Within HSE, PtAg3 (I4/mmm) is found to have a formation energy from the elements of 0.0 eV atom⁻¹.
Within rev-vdW-DF2, 4Ha-NbSe2 is found to have a formation energy from the elements of -0.9 eV atom⁻¹.
Within DFT-LDA, the zirconium niobium chromium nitride Zr2Nb3CrN6 (P3m1, no. 156) (remark: doubtful: it includes the strain energy of another functional's geometry) is found to have a formation energy from the elements of -1.5 eV atom⁻¹.
LaCuCoP2 (I-4m2) was studied in mBEEF (remark: doubtful: it relaxed to a cell whose proportions differ from the given one's by over 8%), where its formation energy from the elements equals -0.8 eV atom⁻¹.
Within HSE06+D3(BJ), the titanium arsenide TiAs4 (Cmmm, no. 65) is found to have a formation energy from the elements of -0.3 eV atom⁻¹.
the Ni-Ga compound NiGa2 (P4/mmm, no. 123) was studied in DFT-LDA, where its formation energy from the elements equals -0.3 eV atom⁻¹.
Within GGA-PBEsol, the Ca-Ce-In compound Ca2CeIn9 (I4/mmm, no. 139) is found to have a formation energy from the elements of -0.4 eV atom⁻¹.
the Nb-Ir-Al compound NbIr2Al (Fm-3m, no. 225) was studied in RPA@r2SCAN, where its formation energy from the elements equals -0.5 eV atom⁻¹.
Ga2TeS (P4/mmm) was studied in PET-OMat-S (machine-learned potential), where its formation energy from the elements equals -0.2 eV atom⁻¹.
As3Te2S2 (C2/m, no. 12) was studied in GGA-PBEsol, where its formation energy from the elements equals 0.0 eV atom⁻¹.
ordered AlSe0.5S0.5 (Cm, no. 8) was studied in SCAN (remark: doubtful: it includes the strain energy of another functional's geometry), where its formation energy from the elements equals -0.9 eV atom⁻¹.
Within GGA-PBEsol, the V-Ta-Mo-Ir compound VTaMoIr (F-43m, no. 216) is found to have a formation energy from the elements of -0.3 eV atom⁻¹.
Within GGA-PBEsol, Al2Ga5N5Sb2 (R3m, no. 160) is found to have a formation energy from the elements of -0.5 eV atom⁻¹.
Within GGA-PBEsol, In4BiAs2Sb (P-4m2) is found to have a formation energy from the elements of -0.1 eV atom⁻¹.
Within MACE-MPA-0 (machine-learned potential), the Sc-Zr-In compound ScZr2In3 (Cmmm, no. 65) is found to have a formation energy from the elements of -0.4 eV atom⁻¹.
Within r²SCAN, Mg2MnPN4 (Fmm2) is found to have a formation energy from the elements of -0.9 eV atom⁻¹.
the tantalum zirconium cobalt silicide TaZrCoSi2 (C2/m, no. 12) was studied in PET-OMat-S (machine-learned potential), where its formation energy from the elements equals -0.8 eV atom⁻¹.
Within MACE-MPA-0 (machine-learned potential), GaAlInPtSc4 (R3m, no. 160) is found to have a formation energy from the elements of -0.7 eV atom⁻¹.
Within r²SCAN, ZrGeO4 (P2_1/c, no. 14) is found to have a formation energy from the elements of -2.7 eV atom⁻¹.
H4Hg2As2BrCl (Pmm2, no. 25) was studied in HSE06+D3(BJ) (remark: doubtful: it includes the strain energy of another functional's geometry), where its formation energy from the elements equals -0.2 eV atom⁻¹.
Within GGA-PBEsol, Rb2In2As2O (C2/m) is found to have a formation energy from the elements of -0.7 eV atom⁻¹.
Within MACE-MPA-0 (machine-learned potential), the Ru-Co-Pd-Pt compound Ru5CoPd3Pt (Pmm2, no. 25) is found to have a formation energy from the elements of 0.2 eV atom⁻¹.
the Pd-Ag-Al compound Pd4Ag3Al (I4/mmm, no. 139) was studied in MACE-MPA-0 (machine-learned potential), where its formation energy from the elements equals -0.3 eV atom⁻¹.
the ruthenium nitride Ru2N (I4_1/amd, no. 141) was studied in r2SCAN+rVV10, where its formation energy from the elements equals 0.4 eV atom⁻¹.